V7Co (space group I4/mmm), (100) surface, 8.2 Å film; PBEsol; WF: 4.77 eV
Ga2 Se1 Te1 (space group P-6m2), Sb incorporated on the Te sublattice, 1 in 8; LDA (remark: doubtful: it includes the strain energy of another functional's geometry); substitution energy E_sub: 1.10 eV
Ag5 Au2 Pd1 (space group Pbam), neutral Pd-on-Au antisite, 32-atom cell, from the pure elements; LDA (remark: doubtful: it includes the strain energy of another functional's geometry); ΔE_f: 0.17 eV
Ca1 Ga1 In1 Pd2, (100) thin film, about 9 Å thick (on the ordered crystal's own axes), with Sn for the outermost Ga; r²SCAN; D(E) averaged from about 0.2 eV below to about 0.2 eV above E_F: 0.569 states/eV per atom
As7 Ga4 In4 Sb1 (space group Pm), Mg incorporated on the In sublattice (site 4 of 4), 1 in 8; r2SCAN+SOC (remark: doubtful: it includes the strain energy of another functional's geometry); substitution energy E_sub: -0.10 eV
Al3 Mn4 Zn1 (space group I4/mmm); RPA@PBEsol (remark: doubtful: it includes the strain energy of another functional's geometry); ΔE_mix vs. P4/mmm MnAl and P4/mmm MnZn: -5.524 meV per atom
Ca1 Pb4 S5 (space group Immm); LDA; calculated smallest direct gap: 0.846 eV
Cl6 Li2 Te1 (space group P-31m), two-dimensional (2D) nanosheet, 1 layer; vdW-DF3-opt1; EA: 4.47 eV
CuNi5Se8 (space group F-43m); r2SCAN+rVV10; heat of formation: -0.35 eV/atom
cubic K2GeF6(111) slab, 14.2 Å film; r²SCAN; E_vac − E_VBM: 8.63 eV
Cu2 Mg1 Zn4(101) slab (space group I4/mmm), 7.7 Å film; LDA; WF: 4.33 eV
Au2 Co1 In3 Ni10 (space group Pmmm); PBEsol; net spin moment: 0.30 Bohr magnetons per atom
chalcopyrite MgSiAs2, Fe incorporated on the Mg sublattice, 1 in 10; PBEsol+SOC; total spin moment m_s of the cell: 3.997 Bohr magnetons; maximum local spin moment: 3.158 Bohr magnetons; maximum magnitude of the site-projected orbital moment: 0.054 Bohr magnetons
As1 Cu1 Mg1 (space group P3m1), neutral Cu vacancy (10-fold site), 54-atom cell; HSE06 (remark: doubtful: the average over energy may be far from the value at the Fermi level itself, and can even change the other way); D(E) averaged from about 0.4 eV below to about 0.4 eV above E_F: 0.052 states/eV per atom
Mg1 O3 Pt1 (space group R3c), Cu incorporated on the Mg sublattice, 1 in 8; PBEsol (remark: doubtful); imaginary part of the refractive index at 589 nm: 1.304
Al4 In1 N2 P3(11-20) slab (space group R3m), 5.5 Å film; r²SCAN; EA: 4.36 eV